| Compound | Symmetry | Case | Theory | Valence band maximum below the vacuum level [eV] | experiment |
|---|---|---|---|---|---|
| PbSeO3 | P21/m | sheet, 2 layers | r2SCAN+rVV10 | 6.0 | - |
| Cd2MgSeTe2 | P3m1 | (11-20) surface, 4.5 Å film | PBEsol | 5.8 | - |
| antifluorite Mg2Sn(111) | - | 11.7 Å slab | PBEsol+D3(BJ) | 3.4 | - |
| gallium vanadium carbide (GaVC2) | P63mc | (11-20) surface, 6.6 Å slab | LDA | 4.8 | - |
| CdI2-type GeI2 | P-3m1 | sheet, 1 layer | LDA | 5.8 | - |
| Pb6SeTe5(10-10) | P-3m1 | 11.7 Å slab | PBEsol | 4.6 | - |
| zinc-blende SiGe | F-43m | (110) surface, 17.6 Å film, hydrogen-capped | AM05 | 4.3 | - |
| altaite (PbTe) | - | (110) surface, 9.1 Å slab | r2SCAN+rVV10 | 4.9 | PbTe (Fm-3m): ionisation energy 4.9 eV (photoemission threshold) |
| tetragonal scheelite BiVO4 | I41/a | (001) surface, 5.8 Å film | r2SCAN | 7.6 | - |
| tungsten molybdenum selenide (WMoSe4) | C2/m | 2D slab, 1L nanosheet | LDA | 5.6 | - |
| wurtzite CdS(10-10) | P63mc | 3.6 Å slab | PBE | 5.7 | CdS (P63mc): ionisation energy 7.21 eV |
| rock-salt SrTe | Fm-3m | (110) surface, 11.9 Å film | PBE0@PBE | 4.9 | - |
| w-BN(10-10) | P63mc | 6.6 Å slab | PBE | 5.7 | - |
| orthorhombic MgSiN2(010) | Pna21 | 16.2 Å slab | PBE | 5.5 | - |
| scandium indium nitride (ScInN2) | R-3m | (10-10) surface, 3.8 Å slab | HSE06 | 4.8 | - |
| Cd3ZnS2Se2(010) | Cm | 10.3 Å slab | LDA | 6.0 | - |
| indium selenide (InSe) | R3m | 2D slab, N = 3 layers | PBEsol+D3(BJ) | 5.5 | - |
| B2NP(11-20) | R3m | 7.2 Å slab | PBEsol | 5.1 | - |
| Cu4OS(110) | P-43m | 6.4 Å slab | PBEsol | 5.3 | - |
| potassium zinc arsenide (K4ZnAs2) | R-3m | (11-20) surface, 14.2 Å slab | PBE0@PBE | 3.7 | - |
| HfSiO4(110) | F-43m | 8.7 Å slab | r2SCAN | 6.0 | - |
| GeSiO4(100) | Pmn21 | 4.2 Å slab | LDA | 7.5 | - |
| Rb2PtC2 | P-3m1 | (11-20) surface, 11.0 Å film | PBEsol | 2.1 | - |
| Bi6Te6Se2S | - | 2D slab | HSE06 | 5.9 | - |